Simulation summary

Calculations on H migration by the interstitial mechanism in 4H-SiC in P63mc (path: the lowest for long-range travel within one plane, charge +1) with PBEsol (remark: not checked against measurements) yield a migration barrier Em of 0.45 eV.

With HISS + transition-state theory with a kT/h prefactor, we obtain for an undercoordinated Si atom with three C neighbours near the interface of 4H-SiC/SiO2 on the polar faces of the 4H-SiC (0.8 Å into the 4H-SiC from interface 1, the Si face, (0001), of 4H-SiC against SiO2, total charge 0, reaction: Si-H + HF → Si-F + H2) (remark: one path at one site in one model; not checked against measurements) a log10 of the ZPE-corrected forward rate constant in s⁻¹ at 125 °C of -5.6, a log10 of the ZPE-corrected forward rate constant in s⁻¹ at 400 °C of 2.2, a log10(k_rev/s⁻¹) with zero-point energy correction at 125 °C of -14.4 and a log10(k_rev/s⁻¹) with zero-point energy correction at 400 °C of -3.0.

With transition-state theory on ωB97M-V//r2SCAN+rVV10, we obtain for the reaction O-H* + AlMe2(OiPr) → O-AlMe2* + iPrOH (AlMe2(OiPr) = isopropoxodimethylaluminium) at a full inhibitor layer of acetic acid (bound by AcOH + OH* → C2H3O2* + H2O; 5.4 per nm²), less one molecule per cell, on amorphous Al2O3 with 7.2 OH per nm² (1.11 nm² cell, gas at 10 Pa) (remark: not checked against measurements; one patch of a glass that a learned potential made; the reference layer relaxed to a lower form; the slab has a lower form; with estimated vibrations) a log10 of the first-order rate constant for reaction of the adsorbed species, in s⁻¹, at 250 °C of -3.2.

With RPBE-D3//r2SCAN+rVV10, we obtain for HCOOH on m-HfO2(-111) bearing 2.3 singly coordinated OH, 2.3 bridging OH and 2.3 molecular H2O per nm² (coverage 0.76 per nm², reacted: split into CHO2 (on Hf) and H (on O), 1 O-H bond opened) (remark: not checked against measurements; other products may be lower) a reactive adsorption energy from the gas (negative if exothermic) of -1.25 eV.

Calculations on the reaction Ru* + Hacac(g) → Ru(acac)(g) + 0.5 H2(g) at the added Ru atom (originally bonded to 3 Ru) on adatom-bearing Ru(0001) (1.57 nm² surface cell) with RPBE//r2SCAN+rVV10 (remark: not checked against measurements; another spin state is close in energy; its electronic state is in doubt) yield an energy of the overall reaction per atom removed of 2.97 eV.

With CCSD(T)//ωB97X-D3(BJ), we obtain for the gas-phase dissociative ionization e⁻ + SiMe2(NH2) → SiMe(NH2)⁺ + CH3 + 2 e⁻ (remark: not checked against measurements) a reaction threshold energy from thermochemistry at 0 K of 10.00 eV.

With B2GP-PLYP-D3(BJ)//ωB97X-D3(BJ), we obtain for the gas-phase dissociative electron attachment e⁻ + GaHMeCl → GaHMe + Cl⁻ (remark: not checked against measurements) a reaction threshold energy from thermochemistry at 0 K of 1.12 eV.

Calculations on oxygen vacancy (V_O) close to the interface between amorphous Al2O3 and amorphous InGaZnO4 (1.5 Å into the amorphous InGaZnO4 from interface 1, total charge +1, reaction: H in the O vacancy → the vacancy + H on a nearby anion) with r2SCAN + transition-state theory with a kT/h prefactor (remark: one path at one site in one model; not checked against measurements) yield a log10 of the ZPE-corrected forward rate constant in s⁻¹ at 125 °C of -4.3, a log10 of the ZPE-corrected forward rate constant in s⁻¹ at 400 °C of 3.0, a log10(k_rev/s⁻¹) with zero-point energy correction at 125 °C of 2.1 and a log10(k_rev/s⁻¹) with zero-point energy correction at 400 °C of 6.8.

Calculations on an O atom (bonded to 2 In and 1 Ga; to 2 In and 2 Ga without the defect; 3.26 Å from the defect) at an O vacancy (charge 0; the missing O was bonded to 1 In, 1 Ga and 1 Zn; nearest metals Zn at 1.5 Å, Ga at 1.7 Å, In at 2.1 Å, Ga at 2.9 Å and Zn at 3.5 Å) in amorphous multicomponent oxide with In, Ga and Zn cations in a mole ratio of 2:1:1 with LAK on r2SCAN geometries (remark: such values missed their lab check; a learned potential made the glass) yield a ¹⁷O C_Q of -3.92 MHz.

With harmonic transition-state theory on RPBE//rev-vdW-DF2, we obtain for the reaction CH2NH2* → CHNH2* + H* on Hf/N-terminated HfN(100) (remark: the program warned about an electronic state) a log10(kf/s⁻¹) at 200 °C of -0.6, a log10(kf/s⁻¹) at 300 °C of 1.9, a log10(kf/s⁻¹) at 400 °C of 3.7 and a lg(k_rev/s⁻¹) at 300 °C, site-normalised, unit coverages of 10.3.

Calculations on Cl adatom on a bare Au(111) slab (0.86 adsorbates per nm²) with rev-vdW-DF2 (remark: the real surface's reconstruction is left out) yield a shortest interfacial Cl-Au bond, adsorbate Cl to substrate Au of 2.66 Å.

Calculations on the Ti adatom on the mixed Si–Ti termination of C49-phase TiSi2(001) (unreconstructed) with PBEsol (remark: the same calculation in r2SCAN missed its lab check on pure metals' adatoms; its lowest form is Ti on Si's site plus Si adatom; uses lower magnetic states in which it wasn't relaxed; this ideal face wouldn't be stable in equilibrium) yield a migration energy Em for motion along [100] of 1.30 eV, a total activation energy of diffusion (E_form + E_mig) in the [100] direction, stoichiometric crystal at 300 °C of 2.92 eV and an energy difference ΔE (saddle point minus unreconstructed defect) for the [100] migration path of 0.74 eV.

With rev-vdW-DF2, we obtain for the reaction SiH2N(CH3)2* → SiHN(CH3)2* + H* on Si-terminated ZrSi2(021) (axes c < a < b) a d(Si–H) at the transition state for the bond being cleaved of 2.17 Å, a modulus of the imaginary harmonic frequency of the transition structure on a rigid slab of 654 cm⁻¹, a net Bader charge of the adsorbate at the transition state of -0.41 e and a zero-point energy correction to the forward activation energy of -0.09 eV.

With scalar-relativistic Hartree-Fock, we obtain for a free pair of neutral lithium and rhodium atoms (lowest electronic state found, unrestricted calculation) (remark: unlike r2SCAN's) a N↑ − N↓ at 1.3 Å separation of 2 and a N↑ − N↓ at 1.4 Å separation of 2.

Calculations on adsorbed SiH(CH3)3 on Co(0001) with rev-vdW-DF2 (remark: this method missed its lab check; some starts fell apart, so it may be short-lived) yield an E_ads (negative if bound) of -0.39 eV and an energy of formation from CH4(g), SiH4(g) and H2(g) of 0.30 eV.

Calculations on surface decomposition of HCN* to CH* + N* on the Si termination of Mo5Si3(110) with rev-vdW-DF2 (remark: this method missed its lab check) yield an Ea from the adsorbed reactant of 0.82 eV and an ETS − E(gas-phase reactant) of -0.83 eV.

With r2SCAN-D4//ωB97X-D3(BJ), we obtain for the appearance of Cl⁺ from gaseous NbCl5(NH3) under electron impact (co-products: NbCl4(NH3) + 2 e⁻) (remark: not checked against measurements) a reaction threshold energy from thermochemistry at 0 K of 16.24 eV.

With rev-vdW-DF2, we obtain for few-layer WS2 (N = 3) in the AbA CaC AbA configuration (anions in capital letters, lowest plane first, electric field D/ε0 applied along the stacking axis, positive bottom to top, atoms not allowed to move) (remark: not checked against measurements) an out-of-plane electronic polarisability per unit area over ε_0 (gradient of the potential step against field) of 15.59 Å.

With optB88-vdW//rev-vdW-DF2, we obtain for the reaction Ta(CH3)3Cl2* + AlI3* → Ta(CH3)3Cl* + AlClI3* on Al-terminated Al3Ta(110) (remark: this method puts whole depositions too far uphill; an adsorbed state has a lower form, perhaps behind a barrier; a bond is so stretched that an adsorbate may be little more than its pieces) a reaction energy relative to isolated adsorbed species, without coadsorbate interactions of -1.08 eV.

With r2SCAN-D4//PBE0-D3(BJ), we obtain for the gas-phase reaction TiCl3(NEt2) → TiHCl3 + EtN=CHMe (remark: not checked against measurements; the saddle lies below the separated products) a one-step activation enthalpy at 298 K of 192.3 kJ/mol.

With DD-PBE0, we obtain for a-In-Ga-O (In:Ga = 1:1) containing an O_i defect (at a site where it rests at charge 0 as a peroxide ion, with O bonded to In at 2.17 Å, In at 2.19 Å, and O bonded to Ga at 1.96 Å, Ga at 2.20 Å, In at 2.29 Å, Fermi level at the conduction band minimum, against ½O2) (remark: a learned potential made the glass; not checked against measurements, and a related check on crystals missed; one site in one model) a formation energy in charge state 0 of 1.07 eV and a formation energy in charge state -2 of -1.70 eV.

Calculations on a complex of interstitial hydrogen and palladium at a substitutional site (H_{i}–Pd_{Si}) in diamond cubic silicon in No. 227 (charge 0, C1 symmetry, atom: the defect's H, with 1 Pd and 1 Si as neighbours) with r2SCAN yield an on-site IFC along the stiffest principal axis (rest of the lattice fixed) of 10.2 eV/Å², an intermediate principal value of the onsite force-constant tensor Φii (all other atoms clamped) of 3.68 eV/Å², a self-force constant along the softest principal axis with the rest of the lattice frozen of 0.46 eV/Å² and a harmonic ZPE(H) − ZPE(D) of 54 meV.

Calculations on randomly placed interstitial N atoms in RuAl in Pm-3m (2.8 per 100 lattice sites) with PBEsol yield a theoretical density of 7.98 g/cm³ and a volumetric strain with respect to the ideal crystal with an equal number of sites (error bar of at least 0.5 percentage points) of 1.6 %.

Calculations on a-In-Zn-O (In:Zn = 1:2) containing an H_i defect (averaged over samples) with HSE06 (remark: a learned potential made the glass; not checked against measurements; the RPA puts such levels lower in energy; some of its traps are shallow in r2SCAN, and may ionise in a larger cell) yield an Ec − E(+1/-1), lowest-energy site for each charge state of -0.79 eV.

Calculations on the reaction PH3(g) → PH2* + H* (dissociative adsorption) at the two atoms of one dimer (bare Si and bare Si) on clean Si0.75Ge0.25(001)-(2×1) strained to Si (−1.0%) (2.36 nm² surface cell) with rev-vdW-DF2//r2SCAN+rVV10 (remark: r2SCAN+rVV10 missed its lab check on barriers; one random arrangement of the alloy) yield an activation energy from the adsorbed state of 0.86 eV, an energy of the transition state above the separated reactants of -0.36 eV and a reverse activation energy of 1.70 eV.

With HSE06 ΔSCF on r2SCAN geometries, we obtain for a complex of interstitial oxygen and boron replacing silicon (O_{i}–B_{Si}) in zincblende Si0.5Ge0.5 (an ordered alloy, charge -1, atom: B with 4 Ge at 2.09 to 2.15 Å, part of the defect) (remark: such values missed their lab check, which had only other elements; one k-point can split like atoms by about 0.3 eV) a B 1s BE shift referenced to the boron-on-germanium defect with charge -1 of 0.33 eV.

With DD-PBE0 on HSE06 geometries, we obtain for antimony replacing gallium (Sb_{Ga}) in wurtzite gallium nitride (charge +1, spin 1/2, about C3v symmetry, nucleus: Ga with 4 N at 1.92 to 1.97 Å, 3.88 Å from the atom with the most spin, mean of 6 alike) (remark: the isotropic part lacks core polarization) a ⁶⁹Ga isotropic hyperfine coupling of -5.25 MHz and a b(⁶⁹Ga) (axial hf term, A∥ = a + 2b) of 0.46 MHz.

Calculations on the splitting of the silicon model compound Si(SiH3)(OH)F-SiH3 at the Si-Si bond by HF in water (3 extra explicit H2O, [etchant] = 1 M, associative pathway) with PBE0-D3(BJ)/SMD//B3LYP-D4 (remark: this method missed its lab check) yield a Gibbs free energy barrier at 25 °C (largest rise from the reactants or any preceding minimum) of 76.3 kJ/mol and a log₁₀(k_TST/s⁻¹) per bond (25 °C, [etchant] = 1 M) of -0.6.

With rev-vdW-DF2, we obtain for the band of the O-H stretch of hydrogen-bonded OH bonded to three Zn (4 modes per cell) on hydroxylated (10-10)-oriented wurtzite ZnO surface with 3.0 × 10¹⁴ terminal OH, 3.0 × 10¹⁴ bridging OH and 3.0 × 10¹⁴ H2O per cm² (cell area 1.3 nm²) (remark: such values missed their lab check in r2SCAN+rVV10) an intensity-weighted ⟨ν̃_harm⟩ of 3001 cm⁻¹.

With RPBE//rev-vdW-DF2, we obtain for AlBr adsorbed on the Al/Sc-terminated Al3Sc(111) surface (remark: the same calculation in rev-vdW-DF2 missed its lab check on binding energies) a free energy of adsorption with harmonic vibrational contributions at 200 °C and 10 Pa of -0.61 eV, a free energy of adsorption with harmonic vibrational contributions at 300 °C and 10 Pa of -0.37 eV and a free energy of adsorption with harmonic vibrational contributions at 400 °C and 10 Pa of -0.13 eV.

Calculations on aqueous Si–Cl bond cleavage in SiCl3-Cl by H2O with the assistance of HF (3 extra explicit H2O, [etchant] = 1 M, associative pathway) with r2SCAN-D4/SMD//B3LYP-D4 (remark: this method missed its lab check) yield a Gibbs free energy barrier at 25 °C (largest rise from the reactants or any preceding minimum) of 55.9 kJ/mol and a log₁₀(k_TST/s⁻¹) per bond (25 °C, [etchant] = 1 M) of 3.0.

Calculations on the decomposition of chemisorbed or physisorbed SiH2CH3 to surface-bound SiHCH3 and H on Co/Si-terminated CoSi2(110) with RPBE//rev-vdW-DF2 (remark: not checked against measurements) yield a reaction energy relative to isolated adsorbed species, without coadsorbate interactions of 0.02 eV.